Computed values

Within PBE0, B2NP (space group Pmn21) (at 3 GPa) is found to have a theoretical electronic band gap of 1.96 eV.
K2HfCl4Br2 (space group I4/m) (on the lattice of Rb2HfCl4Br2) was studied in optB88-vdW, where its theoretical electronic band gap equals 3.70 eV.